First-principles data

According to GGA-PBEsol, a FeMn5(100) slab (Cmmm) (slab thickness = 10.5 Å) (remark: doubtful) has an electron work function of 4.62 eV.
At the r2SCAN+SOC level, the Ag_Ir defect in iridium (6.25% Ag doping) shows a density of states within about 0.4 eV of the Fermi energy of 0.922 states/eV per atom.
At the GGA-PBEsol level, P substituting for C in Ti2C (Fd-3m) (12.5% P) shows a density of states within about 0.4 eV of the Fermi energy of 0.614 states/eV per atom.
According to HSE, a SnMnCs2Te4(001) slab (Fddd) (slab thickness = 19.0 Å) has an E_vac − E_CBM of 3.24 eV.
According to HSE, a neutral W-on-Hf antisite in HfWC (P31m) (27-atom cell) has a density of states within about 0.4 eV of the Fermi energy of 0.279 states/eV per atom.
According to r²SCAN, the neutral V_In defect (site 2 of 2) in In2ScN3 (P3m1) (cell size N_atoms = 24) has a net magnetic moment of the simulation cell (spin only) of 3 Bohr magnetons and a max. atomic spin moment m_s of 0.528 Bohr magnetons.
At the SCAN level, TiBe12 (I4/mmm) shows a density of states within about 0.4 eV of the Fermi energy of 0.195 states/eV per atom.
At the r2SCAN+SOC level, a thorium monoselenide(110) slab (Pm-3m) (slab thickness = 5.1 Å) shows an electron work function of 2.49 eV.
According to LDA, a SnRh5(010) slab (C2/m) (slab thickness = 7.8 Å) has a theoretical E_g of 0.00 eV.
At the PBEsol+D3(BJ) level, a SnPdU(10-10) slab (P63/mmc) (slab thickness = 8.5 Å) shows an electron work function of 4.70 eV.
At the HSE12s level, a neutral Sn interstitial in NbSnPt2S8 (C2/m) (24-atom cell) (remark: doubtful: the average over energy may be far from the value at the Fermi level itself, and can even change the other way) shows a density of states within about 0.4 eV of the Fermi energy of 0.255 states/eV per atom.
According to r2SCAN+rVV10, CrSeI (P21/m) has a total magnetic moment per atom of 1.00 Bohr magnetons per atom.
According to SevenNet-0 (machine-learned potential), GaNaSi (P63/mmc) has a C44 of 7.65 GPa, a Poisson's ratio (Voigt–Reuss–Hill average) of 0.298, a polycrystalline longitudinal sound velocity of 4.177 km s⁻¹, a transverse acoustic velocity v_T in polycrystalline form of 2.242 km s⁻¹ and a Debye temperature (elastic) of 260.4 K.
According to rVV10, a freestanding sheet of indium sulfide (Pbam) (1-layer-thick film) has an ionization potential of 6.57 eV.
According to GGA-PBEsol, Br substituting for C in Mo2GaC MAX phase (P63/mmc) (1 in 8) has an energy of substitution of 4.38 eV.
According to PBEsol+SOC, Co4W2Nb5Ti (I4/mmm) (remark: doubtful: the result may owe much to the strain of another method's geometry) has a max. atomic spin moment m_s of 1.010 Bohr magnetons.
At the TASK level, Zn4SSeTe2 (I-42m) shows an electron effective mass of 0.20 m₀.
According to HSE, the Al_Pt defect in Pd2PtBa4 (I-42d) (1 out of 4) has a density of states within about 0.4 eV of the Fermi energy of 0.470 states/eV per atom.
According to HSE, the Ta_Nb defect in RuNbZrC (P-6m2) (1 out of 8) has a density of states within about 0.4 eV of the Fermi energy of 0.490 states/eV per atom.
According to r²SCAN, the Sn_Ga defect (9-fold site) in Ga4Co2Hf3 (P-6) (12.5% Sn doping) has a cell parameter a of 6.635 Å, a c-axis lattice parameter of 3.811 Å, a mean dopant–neighbour distance over the 9 closest atoms of 2.847 Å and an atomic volume change ΔΩ/Ω_0 of 3.178 %.
At the HSE level, Co2Zr2HfSc2 (P1) (remark: doubtful: it includes the strain energy of another functional's geometry) shows a ΔE_mix vs. C2/m Sc2Zr3Co2 and C2/m Sc2Hf3Co2 of 0.892 meV atom⁻¹.
At the r²SCAN level, a Ru5W(10-10) slab (P-62m) (slab thickness = 8.2 Å) shows an average nearest-neighbor distance of 2.626 Å, a vertical distance between the film's topmost and bottommost nuclei of 6.699 Å and a shortest interatomic contact of 2.609 Å.
According to HSE, an In4IrSc5(110) slab (P4/mmm) (slab thickness = 8.9 Å) (remark: doubtful: it includes the strain energy of another functional's geometry) has a specific surface energy of 1.17 J/m2.
According to r²SCAN, Pb substituting for Ti in L12 TiAl3 (Pm-3m) (25% Pb) has a density of states within about 0.4 eV of the Fermi energy of 0.450 states/eV per atom.